{"compound": "4H-silicon carbide", "system": "B–Mg complex (B_C–Mg_Si), 4H polytype, charge 0, spin 1/2, on the hexagonal site of Si and the quasi-cubic site of C, about C1 symmetry, nucleus: Si with 4 C at 1.86 to 1.89 Å, 1.86 Å from the atom with the most spin, the lower in isotropic coupling's size of 2 such", "method": "PBEsol on HSE06 geometries", "remark": "this charge is never the stable one; the isotropic part lacks core polarization", "²⁹Si Fermi contact term [MHz]": 13.1, "axial spin-dipolar term b of the ²⁹Si A-tensor (A∥ = a_iso + 2b) [MHz]": 0.20}
{"compound": "alpha-quartz silicon dioxide", "space_group": "P3_221", "system": "C–Li complex (C_Si–Li_i), charge 0, spin 1/2, about C1 symmetry, nucleus: Si with 4 O at 1.60 to 1.66 Å, 2.69 Å from the atom with the most spin", "method": "DD-PBE0 on HSE06 geometries", "remark": "the isotropic part lacks core polarization", "²⁹Si Fermi contact term [MHz]": -12.6, "axial spin-dipolar term b of the ²⁹Si A-tensor (A∥ = a_iso + 2b) [MHz]": -1.64}